Cd₆S₅Se (P4̄m2)
functional: PET-OMAD-S+D3(BJ) (machine-learned potential)
lowest optical phonon at the zone centre (negative if imaginary): 30.39 cm⁻¹

AlCu (P4/mmm), +2% biaxial strain in the (110) plane
functional: PBE
lowest optical phonon at the zone centre (negative if imaginary): 191.4 cm⁻¹

ordered ScSe₀.₇₅S₀.₂₅ (Pm3̄m)
functional: r2SCAN
lowest optical phonon at the zone centre (negative if imaginary): 59.37 cm⁻¹

CsCl-type AlPd, uniaxially strained by +1.6% along [110], zero transverse strain
functional: PET-OMAD-S (machine-learned potential)
lowest optical phonon at the zone centre (negative if imaginary): 216.9 cm⁻¹

PdNi (Pmmn)
functional: SevenNet-l3i5 (machine-learned potential)
lowest optical phonon at the zone centre (negative if imaginary): 109.1 cm⁻¹

PbCuPF (P4/mmm)
functional: PBE
lowest optical phonon at the zone centre (negative if imaginary): -98.08 cm⁻¹

ZnSn3O4 (I4mm)
functional: r²SCAN+rVV10
lowest optical phonon at the zone centre (negative if imaginary): 90.59 cm⁻¹

antiperovskite Ca₃SnO (Pm3̄m), sheared by +6.75% between the [001] and [110] axes
functional: SevenNet-l3i5 (machine-learned potential)
lowest optical phonon at the zone centre (negative if imaginary): 89.38 cm⁻¹

tetragonal WSi₂, biaxial ε∥ = -1.2%, (001) plane
functional: WC
lowest optical phonon at the zone centre (negative if imaginary): 272.6 cm⁻¹

HfTaSe₄ (P2/m), biaxial ε∥ = -1.2%, (100) plane
functional: PBE+D3(BJ)
lowest optical phonon at the zone centre (negative if imaginary): 80.30 cm⁻¹

MgSiO₃ (C2/m), biaxial ε∥ = +1.5%, (100) plane
functional: LDA
lowest optical phonon at the zone centre (negative if imaginary): 160.3 cm⁻¹

MgGeN₂ (R3̄m), uniaxially strained by +1.6% along [0001], zero transverse strain
functional: PBE
lowest optical phonon at the zone centre (negative if imaginary): 193.7 cm⁻¹
mean electronic relative permittivity: 6.473
long-wavelength refractive index (mean over directions): 2.544
birefringence (extraordinary less ordinary index): -0.203